[r2SCAN] Sc3BO6 (space group Pnma, No. 62): volume = 10.8 Å³ per atom
[r2SCAN] SnTiNi2 (210) (space group Fm-3m, No. 225), spin polarization neglected: surface energy = 1.80 J/m²
[r2SCAN] Mn2SmGe2 (112) (space group I4/mmm, No. 139): surface energy = 1.27 J/m²
[r2SCAN] SiO2 (silica) (space group C2/m, No. 12), interstitial Li atom (Li(i)): binding energy of one added Li atom = -1.24 eV, voltage for one added Li atom = -1.24 V, volume that one added Li atom takes up = -9.9 Å³, change of the cell's net moment with one Li atom added = 1 μB
[r²SCAN+rVV10] Sn6InSe8 (space group R-3, No. 148): theoretical band gap = 0.00 eV
[r2SCAN] OsAc6O12 (space group R-3, No. 148): energy of formation = -3.13 eV per atom
[the study of a defect (r²SCAN, against HSE06's band edges)] SnBeAsP (space group Cc, No. 9), Si-for-P substitution (Si(P)): defect's formation energy in mid-gap, under the growth that favours it = 1.69 eV
[the study of a defect (r²SCAN+rVV10, against HSE06's band edges, with one trapped carrier's self-interaction removed)] CaGeF6 (space group R-3, No. 148), Na-for-Ca substitution (Na(Ca)): defect's formation energy in mid-gap, under the growth that favours it = -0.70 eV
[r2SCAN] Ga6Gd (space group P4/nbm, No. 125): density = 7.17 g/cm³, energy above competing phases = -17 meV/atom, cohesive energy = 3.35 eV/atom, states at Fermi level = 0.14 per eV per atom
[HSE06] TlCa2Cl5 (space group Cmcm): theoretical band gap = 5.40 eV
[G0W0 from r²SCAN] chalcopyrite CdSnP2 (space group I-42d), start: r²SCAN: least direct gap by G0W0 from r2SCAN = 1.13 eV, excess of the least direct gap over the band gap by G0W0 from r2SCAN = 0.00 eV [lab value: band gap = 1.17 eV (chalcopyrite, 298 K, direct)]
[HSE06] ScTaO4 (scandium tantalate) (space group Cmmm, No. 65): theoretical least direct gap = 4.20 eV
[r²SCAN+rVV10] Si3As4 (space group P-43m, No. 215): volume = 21.4 Å³ per atom
[r2SCAN] SrO2 (strontium peroxide) (space group I4/mmm, No. 139), (001) facet: adsorption energy of whole CH4 in r2SCAN = -0.11 eV
[HSE06 with spin-orbit coupling] BiAgO2 (space group P21/m, No. 11): theoretical band gap = 2.24 eV
[r2SCAN] WTiSi (space group Pnma, No. 62): spin polarisation of the current, negative for the minority spin = 0.00 %, lowest plasma frequency of any direction = 2.71 eV, highest plasma frequency of any direction = 3.63 eV, resistivity times mean free path = 19.4 10⁻¹⁶ Ω m², resistivity times mean free path, along the best axis = 15.4 10⁻¹⁶ Ω m², resistivity times mean free path, along the worst axis = 25.3 10⁻¹⁶ Ω m²